Calculated properties

We ran harmonic transition-state theory on optB88-vdW//rev-vdW-DF2 on the reaction Ru(acac)2(CO)2* → Ru(CH3C(O)CHC(CH2)O)(acac)(CO)2* + H* on Ru(0001) precovered with 15.7 Si per nm² (1.59 nm² cell, acac: acetylacetonate) (remark: the same calculation in rev-vdW-DF2 missed its lab check on clean surfaces' barriers; the search may have missed a lower arrangement of the layer; the barrier may be too low, as DFT didn't follow the whole path) and found that its log10 k_fwd (s⁻¹) at 200 °C is 6.2, its log10 k_fwd (s⁻¹) at 300 °C is 7.2, its log10 k_fwd (s⁻¹) at 400 °C is 7.8 and its log10 of the reaction probability per gas-surface collision at 300 °C is -2.4.
When one Pb atom on free-standing graphene with a hexavacancy (one ring removed) is calculated with rev-vdW-DF2 on r²SCAN+rVV10 geometries (remark: not checked against measurements; assumes that the spin changes freely; leaving the opening costs more; this method shows no barrier at that structure), the through-sheet diffusion barrier from where the atom lands is -0.01 eV.
We ran r²SCAN + Boltzmann transport with a constant relaxation time on Rb3Cu8Se6 in C2/m, No. 12 (structure optimized with r2SCAN, axes chosen so that a > c > b) (remark: this method missed its lab check on Hall coefficients for a constant mean free path; so anisotropic that a polycrystal's value can lie far from the mean) and found that its low-field ordinary Hall constant at 295 K, averaged over field directions (positive if hole-like) is 2.31 ×10⁻¹⁰ m³/C.
When the reaction [C2H3O2]* + Mo(CO)6 → [C2H3O2]Mo(CO)5* + CO at a full inhibitor layer of acetic acid (bound by AcOH → C2H3O2* + ½ H2; 7.4 per nm²), less one molecule per cell, on bare W(110) surface (surface cell area 1.48 nm²) is calculated with r²SCAN+rVV10 (remark: not checked against measurements; a lower path may exist), the TS energy relative to separated reactants is 1.69 eV and the reaction barrier from the adsorbed state is 2.05 eV.
When gaseous SiCl2(NCO)⁺ (singlet, cation of: dichloro(isocyanato)silicon) is calculated with ωB97X-D3(BJ), the distance from the silicon centre to a ligand chlorine atom is 1.945 Å, the distance between the silicon and nitrogen atoms is 1.605 Å, the Cl–Si–Cl angle is 119 °, the smallest Cl–Si–N bond angle is 120 ° and the largest ∠Cl–Si–N is 121 °.
We ran scalar-relativistic ωB97M-V on an isolated pair of neutral As and Y atoms (lowest electronic state found, relative to the separate atoms) (remark: not checked against measurements) and found that its interatomic potential energy U(r) at r = 2.2 Å is -1.883 eV.
When polar orthorhombic (Pca21) HfO2 with Ce on 6.25% of the cation sites (clamped to the polar phase's (111) plane at +1% biaxial strain, in its own lowest orientation, one quasi-random Hf30Ce2O64 cell) is calculated with r²SCAN+rVV10, the effective CN of Ce is 6.7, the average bond length l_av of Ce is 2.267 Å, the effective CN of Hf is 6.7, the average bond length l_av of Hf is 2.140 Å, the effective CN of O is 3.4 and the average bond length l_av of O is 2.145 Å.
We ran LAK on r²SCAN geometries on an In atom (bonded to 5 O; 3.79 Å from the defect) at an O vacancy holding two H (charge 0; as two H on metals; the missing O was bonded to 1 In and 2 Ga; nearest metals Ga at 2.0 Å, Ga at 2.0 Å, In at 2.4 Å, Zn at 2.9 Å and Zn at 3.0 Å) in a-InGaZnO4 (remark: such values missed their lab check, which had only other elements; a learned potential made the glass) and found that its ¹¹⁵In quadrupolar coupling constant C_Q is -179 MHz.
We ran DFT-r2SCAN on NiAl in Pm-3m, No. 221 (under [111] uniaxial compressive stress) (remark: past the first instability in r2SCAN) and found that its minimum phonon frequency over q-points commensurate with a small supercell at a compressive strain of 12% (excluding acoustic modes at Γ, imaginary given as negative) is -0.94 THz, its minimum phonon frequency over q-points commensurate with a small supercell at a compressive strain of 20% (excluding acoustic modes at Γ, imaginary given as negative) is -5.27 THz and its minimum phonon frequency over q-points commensurate with a small supercell at a compressive strain of 30% (excluding acoustic modes at Γ, imaginary given as negative) is -11.77 THz.
When CO2 on (010)-oriented NiSi with a mixed Ni/Si terminating layer (crystal axes chosen so that b < a < c) is calculated with r²SCAN+rVV10//rev-vdW-DF2 (remark: the same calculation in rev-vdW-DF2 missed its lab check on binding energies), the harmonic-oscillator adsorption free energy at 10 Pa, 200 °C is -0.16 eV, the harmonic-oscillator adsorption free energy at 10 Pa, 300 °C is 0.08 eV and the harmonic-oscillator adsorption free energy at 10 Pa, 400 °C is 0.31 eV.
We ran PBE0-D3(BJ)/SMD//B3LYP-D4 on the aqueous cleavage of the In-O bond of In(OH)2(H2O)-OSn(OH)3 (a cluster model of an oxide of In, Ga, Zn or Sn, such as IGZO or ITO) by H3PO4 (3 additional explicit water molecules, 1 M etchant, pathway in which the metal first binds the incoming group) (remark: this method missed its lab check; includes the metal's uptake of water; the metal may hold too few waters; forms with a further bridge, which can be much lower, were left out) and found that its Gibbs free energy of the reactant complex relative to the separated reactants at 25 °C is -78.5 kJ mol⁻¹, its ΔG of the intermediate vs. separated reactants (bond intact, new ligand other than H2O on the metal, 25 °C) is -118.1 kJ mol⁻¹, its Gibbs free energy change ΔG on going from the separated reactants to the second TS (In–O scission) at 25 °C is -81.8 kJ mol⁻¹ and its product-complex free energy at 25 °C, referenced to the free reactants is -88.7 kJ mol⁻¹.
When the sublimation 1/2 Ga2(C8H14BO)2(tBu)4(s) → GaBC16H32O(g) (C8H14BO has SMILES [O-]B1C2CCCC1CCC2) (molecular crystal, space group P1, 1 formula unit per primitive cell) is calculated with PBE0-D4//rev-vdW-DF2 (remark: the same calculation in rev-vdW-DF2 missed its lab check on differences between like compounds), the E_sub (no ZPE or thermal corrections) is 157.8 kJ mol⁻¹ and the ΔH_sub(298 K) estimated as ΔE_static − 2RT is 152.8 kJ mol⁻¹.
We ran r²SCAN ΔSCF on r²SCAN+rVV10 geometries on an O atom (in C4MoO4; bonded to C and Mo) of reacted Mo(CO)6 (split into C4MoO4 (on Rh) and 2 × CO (on Rh)) on pristine Rh(111) (adsorbed at an areal density of 1.01/nm²) (remark: not checked against measurements; other products may be lower) and found that its O 1s binding energy plus the adsorbate-free surface's work function, minus the 1s binding energy of O bonded to C in gaseous hexacarbonylmolybdenum is -3.83 eV, its initial-state part of the O 1s shift (relative to O bonded to C in gaseous hexacarbonylmolybdenum, after adding the adsorbate-free surface's work function) is -0.95 eV and its final-state (screening) part of the O 1s shift (relative to O bonded to C in gaseous hexacarbonylmolybdenum, after adding the adsorbate-free surface's work function) is -2.88 eV.
When aqueous Ge-Sn scission with HF2⁻ as the etching species (GeH2(OH)-SnH3 cluster for GeSn) (3 additional explicit water molecules, 1 M etchant, direct pathway without adduct formation) is calculated with r²SCAN-D4/SMD//B3LYP-D4 (remark: this method missed its lab check; the change with temperature is unreliable), the log10(k_Eyring/s⁻¹) per bond at 80 °C with 1 mol/L etchant is -2.6.
We ran RPBE//r²SCAN+rVV10 on the reaction In(C2H5)* + F* + C2H6(g) → In(C2H5)2* + HF(g) at a top In atom (originally bonded to 6 F) on InF3 surface with (01-12) orientation (1.17 nm² supercell) (remark: not checked against measurements; a state may be metastable) and found that its reaction energy ΔE for taking up the ligand is 1.86 eV.
When the 42 In atoms in a-In–Ga–Zn–O with cation ratio In:Ga:Zn = 3:1:1 (undefected host, quenched structure no. 4) is calculated with HSE06 on r²SCAN geometries (remark: such values missed their lab check, which had only other elements; a learned potential made the glass), the mean absolute ¹¹⁵In quadrupolar coupling constant C_Q over all sites is 219 MHz, the average magnitude of C_Q(¹¹⁵In) for the 20 In atoms bonded to 5 O is 226 MHz and the average magnitude of C_Q(¹¹⁵In) for the 22 In atoms bonded to 6 O is 211 MHz.
We ran r²SCAN+rVV10 on a substrate-free ZrO2 film with a thickness of 4 cation layers, cut parallel to the (100) plane of the polar Pca21 crystal (polar axis: c, in-plane lattice: relaxed, reference area: as cut, adsorbates: none) (remark: not checked against measurements; the k-mesh can miss a band edge) and found that its ionization energy (IE) on the side with the higher vacuum energy is 7.43 eV, its ionisation energy I measured to the lower of the slab's two vacuum levels is 7.05 eV, its higher-vacuum-level-side electron affinity is 4.04 eV, its depth of the conduction band minimum below the lower of the two surface vacuum levels is 3.65 eV and its calculated E_g (counting any surface states) is 3.40 eV.
When the etch step (*Si)(*SiH)2SiH + CF2(g) → (*SiH)2SiH-CF2-*Si (CF2 inserting into the Si-Si back bond) on hydrogen-terminated silicon (110) with one Si-H bond per top-layer atom (cell area 1.25 nm²) is calculated with HSE06-D3(BJ)//r²SCAN+rVV10 (remark: its k-points omit Γ, so the gap may be too wide), the calculated thin-slab energy gap before the reaction step, taking surface states into account is 2.51 eV, the slab HOMO energy vs. vacuum before the reaction step is -5.54 eV, the vacuum-aligned LUMO level of the starting slab is -3.03 eV, the calculated energy gap E_g of the thin slab with its surface states at the transition state is 1.95 eV and the calculated E_g of the thin slab with adsorbed products, surface states included is 2.55 eV.
When the Ag–Cd pair (neutral atoms, isolated) (μ < 0 if Cd is δ−, lowest-energy electronic solution found) is calculated with scalar-relativistic r²SCAN, the dipole moment at a separation of 0.35 Å is -0.27 D, the dipole moment at a separation of 0.4 Å is -0.46 D, the dipole moment at a separation of 0.45 Å is -0.59 D, the dipole moment at a separation of 0.5 Å is -0.44 D, the dipole moment at a separation of 0.6 Å is 0.44 D and the dipole moment at a separation of 0.7 Å is 0.45 D.
When a surface O atom (bonded to 2 Al, and to B of the adsorbate; 0.1 Å above the adsorbate-free surface's top heavy atom; one of 2 alike) beside the adsorbed product of the step O-H* + O-BCl2* → (O)2BCl* + HCl (earlier: BCl3 binds at O-H and loses Cl as HCl) on α-Al2O3 (0001) (hydroxylated, bridging OH: 15.3 nm⁻²) (adsorbed at an areal density of 0.73/nm²) is calculated with r²SCAN ΔSCF on r²SCAN+rVV10 geometries (remark: its lab check passed, but had no case like this; the product may have lower forms), the O 1s XPS binding energy referred to the vacuum level of the surface before adsorption and calibrated to a single measured peak is 535.49 eV, the O 1s chemical shift referenced to the substrate's own O 1s line is 1.25 eV, the O 1s initial-state shift vs. the substrate line is 0.77 eV and the O 1s XPS shift due to final-state effects, measured from the substrate's own peak is 0.48 eV.
When an O vacancy near the interface of amorphous HfO2 on amorphous In3GaZn2O8 (2.9 Å into the amorphous In3GaZn2O8 from interface 1, total charge +1, reaction: H in the O vacancy → the vacancy + H on a nearby anion) is calculated with DFT-HSE06 (remark: one path at one site in one model; not checked against measurements), the forward reaction barrier is 1.19 eV.
We ran RPBE//r²SCAN+rVV10 on the ligand transfer F* + AlCl2(CH3) → Cl* + AlFCl(CH3), which hands Cl to a top Ga atom (originally bonded to 3 F and 2 O) on fluorinated β-Ga2O3(010), with 11.6 F per nm² (1.37 nm² cell) (remark: r2SCAN+rVV10 missed its lab check on barriers; a higher saddle may lie on the way; a lower path may exist; the surface is metastable, as it has a lower form) and found that its energy barrier from the adsorbed state is 1.04 eV, its TS energy relative to separated reactants is -0.08 eV, its reverse activation barrier relative to the adsorbed products is 0.61 eV and its overall activation energy with desorption included, taken as the largest climb from any state to a later one is 1.04 eV.
We ran r²SCAN+rVV10 on the reaction Ti-O + H2 → Ti-H + H-O of one molecule with one Ti-O bond in amorphous TiO2 (at one 1.82 Å bond picked for a low product, with the attacked Ti bonded to 5 O, and the leaving O to 2 Ti at an angle of 146° to the bond, in the product) (remark: a learned potential made the glass; other bonds change too; reducing the cations instead may be far more favourable; the attacked bond doesn't fully break) and found that its Bader effective charge of the Ti being attacked is 2.25 e, its Bader charge of the leaving oxygen is -1.26 e, its Bader charge on the attacking H atom of the molecule is -0.48 e and its net Bader charge on the transferring H is 0.67 e.
We ran transition-state theory on ωB97M-V//r²SCAN+rVV10 on trimethylgallium adsorbed on non-crystalline SiO2 with 4.1 surface OH groups per square nanometer (lateral cell area 1.45 nm², under 10 Pa of gas) (remark: not checked against measurements; one patch of a glass that a learned potential made; the slab has a lower form) and found that its base-10 logarithm of the equilibrium fractional coverage of the intact adsorbate at 250 °C, without reactions is -7.0.
We ran PBE0-D3(BJ)//ωB97X-D3(BJ) on the gas-phase dissociative ionization e⁻ + IrCp(C2H4)2 → IrCp(C2H4) + C2H4⁺ + 2 e⁻ (remark: not checked against measurements) and found that its thermodynamic energy threshold E_thr at 0 K is 12.43 eV.
We ran ωB97M-V//ωB97X-D3(BJ) on the gas-phase ion-pair formation e⁻ + Pd(hfac)2 → Pd(hfac)⁺ + hfac⁻ + e⁻ (hfac: hexafluoroacetylacetonato) (remark: not checked against measurements) and found that its thermodynamic energy threshold E_thr at 0 K is 8.22 eV.
We ran LAK on r²SCAN geometries on a Zn atom (neighbours O at 1.92, 1.92 and 2.00 Å; nearest metal Ga at 2.68 Å; 1.82 Å from the defect) at an O vacancy (charge +1; the missing O was bonded to 1 Ga and 2 Zn; nearest metals Ga at 1.6 Å, Zn at 1.8 Å, Zn at 2.3 Å, Ga at 3.1 Å and Ga at 3.5 Å) in non-crystalline Ga-Zn oxide of metal composition Ga:Zn = 1:1 (remark: a learned potential made the glass; this form is never the stable one in HSE06) and found that its l = 0 component of the spin population in the atom's PAW augmentation sphere is 0.017 electrons, its p-orbital spin population in the atom's PAW sphere is 0.040 electrons and its d-projected spin population within the atomic PAW sphere is 0.022 electrons.
We ran r²SCAN on r²SCAN+rVV10 geometries on a surface Ru atom (bonded to 6 Al and 4 Ru, and to Cl of the adsorbate; 0.1 Å above the adsorbate-free surface's top heavy atom; one of 2 alike) beside reacted SiCl2 (split into ClSi (on Al and Ru) and Cl (on Al and Ru)) on bare RuAl(110) (coverage 1.00 per nm²) (remark: other products may be lower) and found that its ground-state q_Bader(Ru) is -1.54 e and its Bader charge on core-ionised Ru, counting the hole's positive charge is -1.40 e.
When Ti(OH)4(H2O)2 + C4H4O4 = TiO(C4H2O4)(H2O)3 + 2 H2O (aqueous) (ligand, in any protonation state: maleate) is calculated with PBE0-D3(BJ)/SMD//B3LYP-D4 with no outer waters (remark: not checked against measurements, and ωB97M-V/SMD's mean absolute error on binding constants is 8.1 log units), the logarithmic equilibrium constant log K at 25 °C is 7.4.
When the gas-phase dissociative ionization e⁻ + Ta(NtBu)F → TaF + NtBu⁺ (rearranged) + 2 e⁻ is calculated with ωB97M-V//ωB97X-D3(BJ) (remark: not checked against measurements; spin-contaminated), the thermodynamic energy threshold E_thr at 0 K is 11.75 eV.
We ran HSE06-D3(BJ)//r²SCAN+rVV10 on MoO2Cl2 adsorbed on a full inhibitor layer of trimethoxy(propyl)silane (bound by Si(nPr)(OMe)3 + H* → SiC5H13O2* + CH4O; 1.6 per nm²) on non-crystalline Ta2O5 with 4.7 surface OH groups per square nanometer (surface cell area 1.27 nm²) (remark: not checked against measurements; one patch of a glass that a learned potential made; the slab has a lower form) and found that its ΔE_ads for the molecularly adsorbed state (negative = stable) is -1.09 eV.
We ran HSE06 on r²SCAN+rVV10 geometries on monoclinic (P21/c) ZrO2 with Ge on 6.25% of the cation sites, with the dopants filling adjacent cation planes in turn, normal to the polar phase's b axis (stress-free, Zr30Ge2O64 cell) (remark: not checked against measurements) and found that its energy of the highest filled state with respect to the polar Pca2_1 phase's, with the anions as the alignment reference is 0.02 eV and its CBM relative to the polar Pca21 phase's CBM, anion-aligned is -0.31 eV.